First-principles data

r2SCAN+rVV10 run on Te4 Ti1 Zr1 (P2/m, No. 10), calcium-for-titanium substitution (CaTi), site fraction 1/4 finished: substitutional energy = -0.28 eV
AM05 run on Ag1 La2 Pd4 Si3 (P-4m2, No. 115), copper-for-palladium substitution (CuPd) (site 2 of 3), site fraction 1/16 (remark: doubtful: it includes the strain energy of another functional's geometry) finished: substitutional energy = 1.01 eV
PET-OMat-S (machine-learned potential) run on Ca1 F2 (Pnma, No. 62), scandium-for-calcium substitution (ScCa), site fraction 1/8 finished: substitutional energy = 2.42 eV
r2SCAN meta-GGA run on FeCo3Pd3 (Imm2), (010) surface, 5.3 Å film finished: D(E) averaged from about 0.2 eV below to about 0.2 eV above E_F = 0.665 states/eV per atom, spin polarization P close to the Fermi level = -51.99 %, largest local spin magnetic moment μ_spin = 3.256 μB
TM run on Pt2 S1 Se3, neutral sulfur-on-platinum antisite defect (SPt) (next to 1 S and 5 Se) in a sheet, supercell size: 24 atoms (remark: doubtful) finished: conduction band minimum below the vacuum level = 4.34 eV
r2SCAN meta-GGA run on Pd2In3Pb (Fmm2) finished: ρ = 9.993 g cm⁻³, nearest-neighbor distance averaged over all atoms = 2.837 angstrom, unit-cell parameter a = 5.786 angstrom, b lattice parameter = 9.445 angstrom, unit-cell parameter c = 9.299 angstrom, average distance from In to its 15 nearest neighbors = 3.310 angstrom
HSE06 hybrid DFT run on As2 Ge2 Hf1 Zr1 (P4mm, No. 99), silicon-for-arsenic substitution (SiAs) (5-fold site), site fraction 1/8 finished: D(E) averaged from about 0.4 eV below to about 0.4 eV above E_F = 0.269 states/eV per atom
r2SCAN+D3(BJ) run on Cr1 S2 (R3m, No. 160), free-standing 2D crystal, 2L finished: cleaving energy = 0.44 J/m2
DFT-LDA run on Mg2 Nb1 Pd3(110) surface (P4/mmm, No. 123), 8.2 Å thick film finished: D(E) averaged from about 0.2 eV below to about 0.2 eV above E_F = 0.602 states/eV per atom
MACE-MPA-0 (machine-learned potential) run on Hf1 Ru3 Sc2 (P4/mmm, No. 123) finished: ΔE_f = -0.66 eV per atom
DFT (PBEsol) run on Ag2 Na1 Se2 Tl1(11-20) surface (P-3m1, No. 164), 8.9 Å thick film finished: E_vac − E_VBM = 4.44 eV
HSE06 hybrid DFT run on CaMgSb (I4/mmm) finished: D(E) averaged from about 0.2 eV below to about 0.2 eV above E_F = 0.178 states/eV per atom